Within DFT (LDA), Ta5Ga2C3 (R-3m, #166) is found to have a density of states within about 0.4 eV of the Fermi level of 0.284 states/eV per atom.

Within hybrid DFT (HSE06), La2Y2AlGa3 (P-4m2, #115) is found to have a density of states within about 0.4 eV of the Fermi level of 0.331 states/eV per atom.

Within DFT (r2SCAN), Ni substituting for Co in Ru6CoAg (P4/mmm) (1 in 4) is found to have a density of states within about 0.4 eV of the Fermi level of 1.292 states/eV per atom.

Within DFT (r2SCAN), P on the S site in Sc5Sb3S (P-31m, #162) (substituted fraction x = 1/6) is found to have a density of states within about 0.4 eV of the Fermi level of 0.683 states/eV per atom.